[PBE0-D3(BJ)] the gas-phase reaction Y(tfac)3 → Y(tfac)2 + tfac, tfac: trifluoroacetylacetonato: Y-O distance to the leaving ligand in the reactant = 2.247 Å, total Wiberg-Mayer bond order to the leaving ligand = 0.85, Bader charge on the leaving ligand in the reactant = -0.79 e, electronic dissociation energy to unrelaxed fragments = 621 kJ/mol
[PBEsol] rutile TiO2 with 1 Ti replaced by Pb and 2 by Ta in a supercell of 8 formula units, minimum-energy configuration among those examined, no residual stress, sp. gr. Cm, rutile parent-cell axes (a ≤ b) (remark: the same calculation in PBEsol on the r2SCAN+rVV10 structure missed its lab check): optical permittivity along a = 5.45, optical permittivity along b = 5.45, optical permittivity along c = 6.71
[HSE06 on r2SCAN geometries] a-InGaZnO4 (low density, 4.75 g/cc), O atom (bonded to 1 Ga and 2 Zn; 3.62 Å from the defect) at interstitial H (charge -1; as H on metal; nearest metals Zn at 1.6 Å, In at 2.5 Å, Zn at 2.7 Å, Zn at 3.0 Å and In at 3.1 Å) (remark: such values missed their lab check; a learned potential made the glass; usually not the lowest form at this charge; includes a lasting rearrangement of the glass): quadrupole coupling C_Q of ¹⁷O = 4.04 MHz
[transition-state theory on rev-vdW-DF2//r2SCAN+rVV10] amorphous HfO2 with 6.7×10¹⁴ OH/cm², reaction SiMe2(nBu)(NMe2) → SiMe2(nBu)* + NMe2* (SiMe2(nBu)(NMe2) = butyl(dimethylamino)dimethylsilane), 1.19 nm² surface unit cell, gas-phase pressure of 10 Pa (remark: this method missed its lab check on sticking probabilities; a lower path may exist; crowded by its periodic images; one patch of a glass that a learned potential made; the product can fall back, so it assumes a further step that takes 1 s; with estimated vibrations): log10 of the net rate per site in s⁻¹, ignoring competing reactions (150 °C) = -24.4, log10 of the net rate per site in s⁻¹, ignoring competing reactions (250 °C) = -23.1, log10 of the net rate per site in s⁻¹, ignoring competing reactions (350 °C) = -22.2, log10 of the net rate per site in s⁻¹, ignoring competing reactions (450 °C) = -21.5
[HSE06-D3(BJ)//r2SCAN+rVV10] TMS-capped α-cristobalite SiO2(101) (2.4 OTMS/nm², 2.4 OH/nm²), etch step (*O)Si(CH3)3 + FNO(g) → (*O)SiF(CH3)2 + CH3(NO)(g) (FNO replacing CH3), cell area 1.63 nm² (remark: not checked against measurements; a better way to the gas may need less; a structure isn't fully relaxed): desorption energy of the gaseous product = 0.37 eV
[rev-vdW-DF2] C2H4/Co(0001): shortest bond from adsorbate C to surface Co = 2.00 Å, longest C-H bond length within the adsorbate = 1.12 Å, C-C bond length within the adsorbate = 1.45 Å
[r2SCAN+rVV10] amorphous Al2O3 with 7.2×10¹⁴ OH/cm², reaction [C2H3O2]* + WF6 → F* + [C2H3O2]WF5* at a full inhibitor layer of acetic acid (bound by AcOH + OH* → C2H3O2* + H2O; 5.4 per nm²), less one molecule per cell,, supercell area of 1.11 nm² (remark: one patch of a glass that a learned potential made; the reference layer relaxed to a lower form; the slab has a lower form): reacting W-O distance at the transition state = 1.91 Å, reacting F-Al distance at the transition state = 1.74 Å, reacting W-F distance at the transition state = 2.51 Å, reacting O-Al distance at the transition state = 3.94 Å
[HSE06//r2SCAN+rVV10] restructured clean β-Si3N4(0001) after N-to-F exchange of 1.3 N nm⁻² at 3 F per N removed, reaction N(surface) + 3/2 F2(g) → 3 F(surface) + 1/2 N2(g), cell area 1.50 nm² (remark: not checked against measurements; a rebuilt layer, which a real surface needn't reach; its edge-sharing tetrahedra may be unusually reactive): mean reaction energy (from zero up to this coverage) = -16.22 eV
[LDA] Pca2₁ Hf0.5Zr0.5O2 with 6.25% Er on cation sites, compensated by vacancies on 1.56% of O sites, (001) film, in-plane biaxial strain 0%, a single quasi-random Hf15Zr15Er2O63 configuration (remark: not checked against measurements): mean static permittivity (at fixed strain) = 22.7, static permittivity normal to the film (at fixed strain) = 24.0, mean optical permittivity = 5.25, static permittivity along the long axis a (at fixed strain) = 19.8, static permittivity along b (at fixed strain) = 24.3, static permittivity along the polar axis c (at fixed strain) = 24.0
[r2SCAN + Landauer transport] oxygen-containing 86° asymmetric GB with boundary planes (8 -9 1 5) and (4 -3 -1 -15) in hcp ruthenium, lowest-energy configuration from the search, coverage 3.86 nm⁻² (remark: this method missed its lab check on pure metals' clean boundaries; the solute changed the boundary's structure; a lower structure may exist): specific resistance added to the clean boundary's = 0.089 fΩ m², specific resistance = 0.903 fΩ m², mean electron reflection probability (incident from the (8 -9 1 5) grain) = 56.9 %, mean electron reflection probability (incident from the (4 -3 -1 -15) grain) = 62.5 %, Landauer conductance per area = 0.6611 ×10¹⁵ S/m²
[ωB97M-V//ωB97X-D3(BJ)] gas-phase dissociative electron attachment e⁻ + AsH2(iPr) → AsH2⁻ + iPr (remark: not checked against measurements): thermochemical threshold energy at 0 K = 1.24 eV
[rev-vdW-DF2 on r2SCAN+rVV10 geometries] Si4O5N2 in the amorphous state, one Xe atom, within a ring of 6 Si, 3 N and 3 O at a single cell's bottleneck, centred 1.94 Å from the nearest atom of the undeformed glass, tightest contact 2.79 Å between Xe and Si (remark: not checked against measurements; a learned potential made the glass): barrier to permeation (highest point of the easiest path through the glass, relative to the free gas) = 3.88 eV, barrier to diffusion (highest point of the easiest path through the glass, relative to the lowest site) = 4.02 eV
[rev-vdW-DF2] CH3NH* on Si-terminated PtSi(011) (setting with b < a < c): net Bader charge on the adsorbate = -0.68 e, work function change on adsorption (one adsorbate per 1.58 nm²) = -0.35 eV, highest harmonic wavenumber of the adsorbate = 3446 cm-1
[RPBE-D3//r2SCAN+rVV10] AlCl3 on clean Cu2O(111), non-dissociative adsorption, θ = 0.81 nm⁻² (remark: not checked against measurements; distant slab atoms move, so it may depend on the cell's size; the surface is metastable, as it has a lower form): adsorption energy (against half a free Al2Cl6 molecule) = -2.47 eV
[scalar-relativistic r2SCAN] pair of neutral Li and Ar atoms in vacuum, lowest state found, E(AB) − E(A) − E(B) (remark: not checked against measurements): interaction energy (0.25 Å apart) = 909.7 eV, interaction energy (0.3 Å apart) = 632.1 eV, interaction energy (0.35 Å apart) = 448.8 eV, interaction energy (0.4 Å apart) = 324.9 eV, interaction energy (0.45 Å apart) = 240.0 eV, interaction energy (0.5 Å apart) = 181.4 eV
[PBEsol ΔSCF on r2SCAN+rVV10 geometries] CoSi2(111) (bare, Si-Co-Si termination), O atom (bonded to C; one of 5 alike) of intact adsorbed Mo(CO)6, θ = 0.91 nm⁻² (remark: its lab check passed, but had no case like this; at best metastable, as a reacted form is lower): core-level O 1s binding energy (from the Fermi level, calibrated to one measured line) = 533.29 eV
[ωB97M-V//ωB97X-D3(BJ)] gas-phase atomization of TaF to Ta + F (remark: not checked against measurements; includes a large, rough spin-orbit shift; an atom's spin-orbit lowering may be too small): bond dissociation energy at 0 K = 5.91 eV
[RPBE on rescaled r2SCAN geometries] Cu [Fm-3m, no. 225], Mg_Cu-B_i pair, 108-site supercell, pair separation 2.27 Å, 4 common host neighbors, B coordinated by 5 Cu (remark: not checked against measurements; the lone B has another site of nearly the same energy): binding energy (positive if they attract) = -0.234 eV
[r2SCAN+rVV10] lanthanum and niobium co-doped HfO2, monoclinic P21/c polymorph, 6.25% and 6.25% of cation sites respectively, Hf28La2Nb2O64 SQS supercell, one configuration, matched to the polar phase's (001) plane at +2% biaxial strain, own lowest-energy orientation: density = 9.576 g/cm³, effective polar phonon frequency = 320 cm-1
[transition-state theory on r2SCAN+rVV10] bare W(110), methoxo(methyl)bis(methylcyclopentadienyl)hafnium adsorbed on a full inhibitor layer of acetylacetone (enol) (bound by Hacac → C5H7O2* + ½ H2; 2.7 per nm²), 1.48 nm² cell, gas at 10 Pa (remark: not checked against measurements; with estimated vibrations): log10 of the equilibrium fractional coverage by the intact molecule, ignoring reactions (250 °C) = -7.8
[r2SCAN ΔSCF on r2SCAN+rVV10 geometries] pristine (-111) facet of m-ZrO2, surface O atom (bonded to 2 Zr, and to Hf of the adsorbate; 0.1 Å above the adsorbate-free surface's top heavy atom) beside intact adsorbed Hf(NMe2)4, θ = 0.75 nm⁻² (remark: its lab check passed, but had no case like this): core-level O 1s binding energy (from the vacuum level of the adsorbate-free surface, calibrated to one measured line) = 534.57 eV, core-level O 1s binding-energy shift (relative to the substrate's own line) = -0.57 eV, initial-state part of the O 1s shift (relative to the substrate's own line) = -0.62 eV, final-state (screening) part of the O 1s shift (relative to the substrate's own line) = 0.05 eV
[CCSD(T)//ωB97X-D3(BJ)] the gas-phase reaction MoOF4 + SiH(NH2)3 → MoH(O)F3 + SiF(NH2)3, second reactant: a molecular model of a hydride on nitride; surface modeled: silicon nitride (remark: not checked against measurements; another of the model's groups binds in the highest saddle, which may lie too low; its basis overbinds saddles with such heavy atoms, so the barrier is probably too low): activation enthalpy at 298 K (from separated reactants, singlet path) = 12.6 kJ/mol
[HSE06] 4H-SiC [P63mc], Ni on Si's site, 4H polytype, charge 0, spin 1, on the hexagonal site of Si, about Cs symmetry, nucleus: Ni with 4 C at 1.95 to 1.97 Å, part of the defect and with the most spin (remark: transition-metal guests' couplings missed their lab check; much of the isotropic part may be the PAW potential's error; the orbital term is left out, and may be large): isotropic ⁶¹Ni hyperfine coupling a = 37.6 MHz
[r2SCAN] Au adatom on the Al/Au-terminated (10-1) surface of P21/m AuAl, ideally cut from the bulk at the most stable terminating plane, unit-cell β of 92° (remark: not checked against measurements; may depend on the cell's size; this ideal face wouldn't be stable in equilibrium): Vineyard attempt frequency (along [010]) = 15 THz, magnitude of the saddle's imaginary frequency (along [010]) = 0.8 THz
[r2SCAN-D4/SMD//B3LYP-D4 with 12 explicit outer waters] the aqueous equilibrium [B(OH)4]⁻ + H3PO4 ⇌ [B(HPO4)(OH)2]⁻ + 2 H2O, ligand, in any protonation state: phosphate (remark: not checked against measurements, and ωB97M-V/SMD's mean absolute error on binding constants is 1.8 log units): log10 of the equilibrium constant at 25 °C = 3.7
[BEEF-vdW on rev-vdW-DF2 geometries] Si(100)-(2×1):H with one H per dimer Si, ordered monolayer of the alkene C8H7F9 (Si-H* + R-CH=CH2 → Si-CH2CH2R*, R = 1H,1H,2H,2H-perfluorohexyl) (remark: not checked against measurements; a small difference, which magnifies errors): reaction energy per added molecule (on going from 2.26 to 3.38 per nm², negative if favourable) = -1.6 eV
[transition-state theory on PBE0-D3(BJ)] the gas-phase reaction In(OEt)3 + H2S → In(OEt)2(SH) + EtOH (remark: not checked against measurements; the reactants first form a complex; the barrier from the reactants' complex may be much higher; at the collision or kT/h limit): log10 of the rate per molecule in s⁻¹ under 100 Pa of the co-reactant (200 °C) = 6.8
[r2SCAN on r2SCAN+rVV10 geometries] Hf2Si2O5N2 in the amorphous state, reaction Si-O + HF → Si-F + H-O of one molecule with one Si-O bond, one typical bond, r = 1.68 Å, attacked Si with CN_O = 2 and CN_N = 2, leaving O with CN_Si = 1 and CN_Hf = 2, leaving-atom angles to the bond 92°/127° (remark: not checked against measurements; a learned potential made the glass; the search is unsure in glasses with a metal): energy of the molecule beside the bond before it reacts (relative to the free gas and the empty glass) = -0.24 eV
[HSE06] hexagonal La2O3 [P-3m1, no. 164], O(i)–H(i) center, charge 0, spin 1/2, about Cs symmetry, nucleus: La with 7 O at 2.30 to 3.00 Å and 1 H at 2.70 Å, 2.54 Å from the atom with the most spin, mean of 2 alike (remark: this charge is never the stable one; the isotropic part lacks core polarization): principal ¹³⁹La hyperfine value (smallest in size) = -23.3 MHz, principal ¹³⁹La hyperfine value (middle in size) = -24.5 MHz, principal ¹³⁹La hyperfine value (largest in size) = -26.5 MHz
[ωB97M-V//ωB97X-D3(BJ)] anion dissociation (HfCl4⁻ → HfCl3⁻ + Cl, gas phase) (remark: not checked against measurements): dissociation energy at 0 K = 5.06 eV
[ωB97M-V//ωB97X-D3(BJ)] gaseous GaF2I, name: difluoroiodogallium: I 5p share of the orbital emptied by vertical ionization = 95 %, root-mean-square radius of the orbital emptied by vertical ionization = 1.5 Å
[r2SCAN+rVV10] wurtzite-structure GaN with 16.7% of its cation sites occupied by Gd, (0001) thin film, +1% epitaxial strain, one Ga40Gd8N48 SQS supercell, lowest unconstrained path found for ferroelectric switching of 48 f.u. (remark: not checked against measurements): switching barrier = 86.2 meV per formula unit